Computed values

With AM05, we obtain for CaMgC3 [Pmn21] a transverse sound velocity v_t of the polycrystalline aggregate of 3.434 km/s and a θ_D from elastic constants of 470.9 K.
With HSE, we obtain for a Fe-on-vanadium substitution (Fe_{V}) in a sheet of PdTe₄V (1 out of 6) (remark: doubtful) a net spin magnetisation per cell of 7.108 μ_B.
Calculations on a neutral In antisite on the Sn site (In_{Sn}) in orthorhombic GeIn₂P₄Sn [Fmm2] (32-atom simulation cell) with LDA yield a density of states within about 0.4 eV of the Fermi energy of 0.181 states/eV per atom.
With LDA, we obtain for monoclinic As₈MoNb₂Ta [Pm] a density of states within about 0.4 eV of the Fermi energy of 0.344 states/eV per atom.
With HSE12s+SOC, we obtain for a tetragonal AlIr₂W(110) slab [P4/mmm] (4.0 Å slab) a work function of 4.9 eV.
With HSE, we obtain for an I-on-Te substitution (I_{Te}) (site 1 of 3) in triclinic Hg₆SSe₂Te₃ [P1] (1 out of 9) a substitution energy of 0.1 eV.
With GGA-PBEsol, we obtain for orthorhombic Pd₂S₂Y₇ [Imm2] a density of states within about 0.4 eV of the Fermi energy of 0.926 states/eV per atom.
Calculations on a tetragonal AgNiPt₂(110) slab [P4/mmm] (7.7 Å slab) with r²SCAN (remark: doubtful: it includes the strain energy of another functional's geometry) yield a γ_surf of 1.8 J/m².
Calculations on a neutral Sb vacancy (V_{Sb}) in hexagonal PSb₂Sc₆ [P-62m] (27-atom simulation cell, with respect to the elemental phases) with WC (remark: doubtful: it includes the strain energy of another functional's geometry) yield a defect formation enthalpy ΔH_f of 4.0 eV.
With TM, we obtain for a neutral Sr vacancy (V_{Sr}) in tetragonal CaMnO₄Sr [I4mm] (28-atom simulation cell) (remark: doubtful) a net spin magnetisation per cell of 0.299 μ_B and a largest local spin magnetic moment μ_spin of 2.478 μ_B.
Calculations on a tetragonal AuCa₄Zn(110) slab [P4/mmm] (10.3 Å slab) with r²SCAN yield a calculated bandgap of 0.0 eV.
With GGA-PBEsol, we obtain for a neutral Ti vacancy (V_{Ti}) (8-fold site) in tetragonal MnPd₄Ti₃ [P4/mmm] (32-atom simulation cell, with respect to the elemental phases) a defect formation enthalpy ΔH_f of 2.6 eV.
With GGA-PBEsol, we obtain for a rhombohedral AlPdSr₂(11-20) slab [R3m] (17.4 Å slab) a work function of 3.0 eV.
With r²SCAN, we obtain for cubic Ag₃Ba₄CuSb₄Sr₄ [P-43m] an electron effective mass m* of 0.17 m_0.
With GGA-PBEsol, we obtain for In6GaBi [P4/mmm] an a-axis length of 4.822 Å, a cell parameter along the c axis of 8.772 Å, a density of 7.878 g/cm3, a mean NN distance of 3.217 Å and an average nearest-neighbor distance around In (CN = 12) of 3.310 Å.
With PET-OMat-S (machine-learned potential), we obtain for a Ge-on-B substitution (Ge_{B}) in orthorhombic BGaNP [Pmc2₁] (1 out of 8) a substitution energy of 1.6 eV.
With HSE, we obtain for orthorhombic Ge₃In₂N₈Zn₃ [Cmm2] a density of states within about 0.4 eV of the Fermi energy of 0.030 states/eV per atom.
With HSE, we obtain for the (11-20) surface of TiPt2Al4 [R-3m] (10.7 Å film) a density of states within about 0.2 eV of the Fermi energy of 0.256 states/eV per atom, a near-E_F spin polarization of 4.84 % and a largest local spin magnetic moment μ_spin of 0.986 μ_B.
Calculations on a Si-on-As substitution (Si_{As}) (site 1 of 2) in tetragonal As₅Ca₈Se [I-4] (1 out of 10) with SG4 yield a density of states within about 0.4 eV of the Fermi energy of 0.389 states/eV per atom.
With r2SCAN+SOC, we obtain for a hexagonal PtSc₃Si₂Zn₃(10-10) slab [P-62m] (16.9 Å slab) (remark: doubtful: it includes the strain energy of another functional's geometry) a γ_surf of 1.6 J/m².
With LDA, we obtain for a hexagonal AuC₂Li(11-20) slab [P-6m2] (13.1 Å slab) a VBM depth below vacuum of 6.2 eV.
Calculations on a neutral Mg vacancy (V_{Mg}) (6-fold site) in orthorhombic Mg₅PdZn₂ [Fmmm] (32-atom simulation cell) with r2SCAN+SOC yield a density of states within about 0.4 eV of the Fermi energy of 0.326 states/eV per atom.
With TASK, we obtain for a neutral Al antisite on the Pt site (Al_{Pt}) in tetragonal Al₄Ni₃Pt [I4/mmm] (32-atom simulation cell) a density of states within about 0.4 eV of the Fermi energy of 0.337 states/eV per atom.
With HSE12s, we obtain for a rhombohedral Hf₃N₃Zr(11-20) slab [R3m] (8.0 Å slab) a density of states within about 0.2 eV of the Fermi energy of 0.357 states/eV per atom.